Calculated properties

gaseous InEt3, name: triethylindium
functional: binary-encounter-Bethe (BEB) theory on Hartree-Fock orbitals with an ωB97M-V threshold
remark: not checked against measurements
total electron-impact ionization cross section at 10 eV: 0.656 Å²
total electron-impact ionization cross section at 12 eV: 1.43 Å²
total electron-impact ionization cross section at 15 eV: 3.38 Å²
total electron-impact ionization cross section at 20 eV: 8.14 Å²
total electron-impact ionization cross section at 30 eV: 14.8 Å²
total electron-impact ionization cross section at 50 eV: 20.4 Å²

gaseous AlMe3(NHMe2), name: (dimethylamine)trimethylaluminium
functional: binary-encounter-Bethe (BEB) theory on Hartree-Fock orbitals with an ωB97M-V threshold
remark: not checked against measurements
total electron-impact ionization cross section at 10 eV: 0.431 Å²
total electron-impact ionization cross section at 12 eV: 1.23 Å²
total electron-impact ionization cross section at 15 eV: 3.12 Å²
total electron-impact ionization cross section at 20 eV: 7.73 Å²
total electron-impact ionization cross section at 30 eV: 14.3 Å²
total electron-impact ionization cross section at 50 eV: 19.6 Å²

gaseous P(SH), name: (sulfanyl)phosphorus
functional: binary-encounter-Bethe (BEB) theory on Hartree-Fock orbitals with an ωB97M-V threshold
remark: not checked against measurements; a ground state's spin is unsure
total electron-impact ionization cross section at 10 eV: 0.240 Å²
total electron-impact ionization cross section at 12 eV: 0.776 Å²
total electron-impact ionization cross section at 15 eV: 2.02 Å²
total electron-impact ionization cross section at 20 eV: 3.94 Å²
total electron-impact ionization cross section at 30 eV: 6.25 Å²
total electron-impact ionization cross section at 50 eV: 7.67 Å²

gaseous InH2I, name: dihydridoiodoindium
functional: binary-encounter-Bethe (BEB) theory on Hartree-Fock orbitals with an ωB97M-V threshold
remark: not checked against measurements
total electron-impact ionization cross section at 10 eV: 0.151 Å²
total electron-impact ionization cross section at 12 eV: 1.17 Å²
total electron-impact ionization cross section at 15 eV: 3.08 Å²
total electron-impact ionization cross section at 20 eV: 5.64 Å²
total electron-impact ionization cross section at 30 eV: 8.37 Å²
total electron-impact ionization cross section at 50 eV: 10.1 Å²

gaseous BF(NH3), name: amminefluoroboron
functional: binary-encounter-Bethe (BEB) theory on Hartree-Fock orbitals with an ωB97M-V threshold
remark: not checked against measurements
total electron-impact ionization cross section at 10 eV: 0.0621 Å²
total electron-impact ionization cross section at 12 eV: 0.371 Å²
total electron-impact ionization cross section at 15 eV: 0.971 Å²
total electron-impact ionization cross section at 20 eV: 1.96 Å²
total electron-impact ionization cross section at 30 eV: 3.78 Å²
total electron-impact ionization cross section at 50 eV: 5.41 Å²

gaseous Te(CF3)2, name: bis(trifluoromethyl)tellurium
functional: binary-encounter-Bethe (BEB) theory on Hartree-Fock orbitals with an ωB97M-V threshold
remark: not checked against measurements
total electron-impact ionization cross section at 10 eV: 0.0738 Å²
total electron-impact ionization cross section at 12 eV: 0.508 Å²
total electron-impact ionization cross section at 15 eV: 1.27 Å²
total electron-impact ionization cross section at 20 eV: 2.59 Å²
total electron-impact ionization cross section at 30 eV: 5.98 Å²
total electron-impact ionization cross section at 50 eV: 9.82 Å²

gaseous AgCl(CO), name: carbonylchlorosilver
functional: binary-encounter-Bethe (BEB) theory on Hartree-Fock orbitals with an ωB97M-V threshold
remark: not checked against measurements; Hartree-Fock's electronic state may differ from DFT's
total electron-impact ionization cross section at 10 eV: 0.0211 Å²
total electron-impact ionization cross section at 12 eV: 0.769 Å²
total electron-impact ionization cross section at 15 eV: 1.97 Å²
total electron-impact ionization cross section at 20 eV: 4.04 Å²
total electron-impact ionization cross section at 30 eV: 7.22 Å²
total electron-impact ionization cross section at 50 eV: 9.96 Å²

gaseous SrI2, name: strontium diiodide
functional: binary-encounter-Bethe (BEB) theory on Hartree-Fock orbitals with an ωB97M-V threshold
remark: not checked against measurements
total electron-impact ionization cross section at 10 eV: 0.675 Å²
total electron-impact ionization cross section at 12 eV: 3.32 Å²
total electron-impact ionization cross section at 15 eV: 6.90 Å²
total electron-impact ionization cross section at 20 eV: 10.8 Å²
total electron-impact ionization cross section at 30 eV: 14.5 Å²
total electron-impact ionization cross section at 50 eV: 15.8 Å²

gaseous Ni(CO)3(N2), name: tricarbonyl(dinitrogen)nickel
functional: binary-encounter-Bethe (BEB) theory on Hartree-Fock orbitals with an ωB97M-V threshold
remark: not checked against measurements; its ionization threshold is unsure; Hartree-Fock's electronic state may differ from DFT's
total electron-impact ionization cross section at 10 eV: 0.248 Å²
total electron-impact ionization cross section at 12 eV: 0.541 Å²
total electron-impact ionization cross section at 15 eV: 1.09 Å²
total electron-impact ionization cross section at 20 eV: 2.55 Å²
total electron-impact ionization cross section at 30 eV: 6.57 Å²
total electron-impact ionization cross section at 50 eV: 10.9 Å²

gaseous Ga(CF3), name: (trifluoromethyl)gallium
functional: binary-encounter-Bethe (BEB) theory on Hartree-Fock orbitals with an ωB97M-V threshold
remark: not checked against measurements
total electron-impact ionization cross section at 10 eV: 0.125 Å²
total electron-impact ionization cross section at 12 eV: 0.442 Å²
total electron-impact ionization cross section at 15 eV: 0.886 Å²
total electron-impact ionization cross section at 20 eV: 1.80 Å²
total electron-impact ionization cross section at 30 eV: 3.84 Å²
total electron-impact ionization cross section at 50 eV: 6.06 Å²

gaseous RhCl(PF3), name: chloro(trifluorophosphine)rhodium
functional: binary-encounter-Bethe (BEB) theory on Hartree-Fock orbitals with an ωB97M-V threshold
remark: not checked against measurements; Hartree-Fock's electronic state may differ from DFT's; a ground state's spin is unsure
total electron-impact ionization cross section at 10 eV: 0.0351 Å²
total electron-impact ionization cross section at 12 eV: 0.539 Å²
total electron-impact ionization cross section at 15 eV: 1.82 Å²
total electron-impact ionization cross section at 20 eV: 4.08 Å²
total electron-impact ionization cross section at 30 eV: 7.84 Å²
total electron-impact ionization cross section at 50 eV: 11.5 Å²

gaseous GaHF, name: fluorohydridogallium
functional: binary-encounter-Bethe (BEB) theory on Hartree-Fock orbitals with an ωB97M-V threshold
remark: not checked against measurements
total electron-impact ionization cross section at 10 eV: 0.0963 Å²
total electron-impact ionization cross section at 12 eV: 0.296 Å²
total electron-impact ionization cross section at 15 eV: 0.632 Å²
total electron-impact ionization cross section at 20 eV: 1.45 Å²
total electron-impact ionization cross section at 30 eV: 2.69 Å²
total electron-impact ionization cross section at 50 eV: 3.82 Å²

gaseous GeH2(NH2)2, name: diaminogermane
functional: binary-encounter-Bethe (BEB) theory on Hartree-Fock orbitals with an ωB97M-V threshold
remark: not checked against measurements
total electron-impact ionization cross section at 10 eV: 0.0803 Å²
total electron-impact ionization cross section at 12 eV: 0.617 Å²
total electron-impact ionization cross section at 15 eV: 1.62 Å²
total electron-impact ionization cross section at 20 eV: 3.63 Å²
total electron-impact ionization cross section at 30 eV: 6.61 Å²
total electron-impact ionization cross section at 50 eV: 8.96 Å²

gaseous InCl(NH2), name: amidochloroindium
functional: binary-encounter-Bethe (BEB) theory on Hartree-Fock orbitals with an ωB97M-V threshold
remark: not checked against measurements
total electron-impact ionization cross section at 10 eV: 0.176 Å²
total electron-impact ionization cross section at 12 eV: 0.529 Å²
total electron-impact ionization cross section at 15 eV: 1.87 Å²
total electron-impact ionization cross section at 20 eV: 4.07 Å²
total electron-impact ionization cross section at 30 eV: 6.82 Å²
total electron-impact ionization cross section at 50 eV: 9.21 Å²

gaseous Si(CH2Ph)F3, name: (benzyl)trifluorosilane
functional: binary-encounter-Bethe (BEB) theory on Hartree-Fock orbitals with an ωB97M-V threshold
remark: not checked against measurements
total electron-impact ionization cross section at 10 eV: 0.262 Å²
total electron-impact ionization cross section at 12 eV: 0.960 Å²
total electron-impact ionization cross section at 15 eV: 2.14 Å²
total electron-impact ionization cross section at 20 eV: 5.17 Å²
total electron-impact ionization cross section at 30 eV: 11.1 Å²
total electron-impact ionization cross section at 50 eV: 16.8 Å²

gaseous MoCl2I, name: dichloroiodomolybdenum
functional: binary-encounter-Bethe (BEB) theory on Hartree-Fock orbitals with an ωB97M-V threshold
remark: not checked against measurements; Hartree-Fock's electronic state may differ from DFT's
total electron-impact ionization cross section at 10 eV: 0.102 Å²
total electron-impact ionization cross section at 12 eV: 0.637 Å²
total electron-impact ionization cross section at 15 eV: 2.60 Å²
total electron-impact ionization cross section at 20 eV: 6.51 Å²
total electron-impact ionization cross section at 30 eV: 11.2 Å²
total electron-impact ionization cross section at 50 eV: 14.5 Å²